Simulation summary

CdGe2I6 in R-3 by r2SCAN+rVV10 → crystallographic density Dx 5.27 g/cm3, decomposition energy ΔEd (compound minus competing phases) 5 meV per atom, E_coh 2.46 eV/atom
NiO2V in P21/m, double counting: fixed, bands: r2scan, kelvin: 600 by r2SCAN+DMFT at 600 K with a fixed double counting, paramagnetic, with an assumed rate for phonons → DMFT resistivity in the paramagnetic state at 600 K 267 uOhm cm
AlDyO6W in Pna21, temperature: 300 by DFT-r2SCAN → κL along the highest-κ direction at 300 K (r2SCAN, BTE) 8.71 W m⁻¹ K⁻¹, lattice contribution to the thermal conductivity at 300 K (directional average, single isotope per element, r2SCAN + BTE) 7.29 W m⁻¹ K⁻¹, four-phonon contribution to the total scattering rate of heat-carrying phonons at 300 K (BTE, r2SCAN) 2.6 %, Λ at κ_cum/κL = 0.5 (r2SCAN phonon BTE, 300 K) 58.2 nm, lattice contribution to the thermal conductivity along a at 300 K (Boltzmann transport, r2SCAN functional) 5.58 W m⁻¹ K⁻¹, b-axis lattice thermal conductivity at 300 K from the Boltzmann transport equation with r2SCAN 7.40 W m⁻¹ K⁻¹
NiO2Pd in Pmna by r2SCAN+U → crystallographic density Dx 6.96 g/cm3, decomposition energy ΔEd (compound minus competing phases) 93 meV per atom